Crystal  Symmetry  Theory  Volumetric mass density [g/cm³]  Energy above the convex hull of competing phases [meV per atom]  Atomisation energy per atom [eV atom⁻¹]
SrLi4P2  R-3m, #166  DFT-r2SCAN  2.36  -13  3.09